With rev-vdW-DF2//r²SCAN+rVV10, we obtain for the etch step *In + *OH + HBr(g) → *In-Br + H2O(g) (HBr turning OH into H2O, with its Br going to In; once the site has reacted with 1 HBr) on bare a-InGaZnO4 (1.16 nm² supercell) (remark: not checked against measurements; one patch of a glass that a learned potential made; the reference surface relaxed to a lower form) a forward activation barrier starting from the adsorbed reactant of 0.36 eV and a relative energy of the transition state, with the separated reactants as zero of -0.26 eV.
Calculations on H at a vacancy trap on the Si sublattice of IrSi [Pnma, no. 62] (hydrogen with 2 Ir in its first coordination shell) with r2SCAN meta-GGA yield a lowest of the three local vibrational mode energies of H (host atoms fixed) of 76 meV, a ħω_2 of H in the frozen host (ω1 ≤ ω2 ≤ ω3) of 129 meV and a ħω_max of the three H modes (fixed host) of 186 meV.
Calculations on the etch step ClF3(g) → ClF2 (near the surface, with no covalent bond to it) + F (held as an anion, near the surface but with no covalent bond to it), with none of the surface's bonds parted (the first reaction of ClF3 near the Si-N back bond (to *NH) of (*N)2(*NH)SiF) on β-Si3N4(0001) terminated with 6.0 NH2/nm² and 6.0 NH/nm² (1.50 nm² supercell) with HSE06-D3(BJ)//r²SCAN+rVV10 (remark: not checked against measurements; its electronic state is in doubt) yield a reaction energy referenced to the separated reactants of 0.15 eV.
With LAK on r²SCAN geometries, we obtain for an O atom (bonded to 2 In and 1 Ga at 1.88 to 2.20 Å) in amorphous oxide with a metal composition of In:Ga:Zn = 2:1:1 (defect-free quenched configuration #1) (remark: such values missed their lab check; a learned potential made the glass) an oxygen-17 quadrupolar coupling C_Q of 4.85 MHz.